SiMe3(NHSiMe3) adsorbed on bare cubic TaN(100), distorted (coverage 0.65 per nm², intact) was studied in r²SCAN+rVV10 (remark: the thin slab distorts; the surface is metastable, as it has a lower form; at best metastable, as a reacted form is lower in r2SCAN+rVV10), where its shortest adsorbate–surface C–Ta distance equals 2.68 Å, its shortest adsorbate–surface N–Ta distance equals 2.50 Å, its shortest adsorbate–surface H–Ta distance equals 2.30 Å, its maximum change in Si–N bond length upon adsorption equals 0.072 Å, its maximum change in N–H bond length upon adsorption equals 0.018 Å and its maximum change in C–H bond length upon adsorption equals 0.010 Å.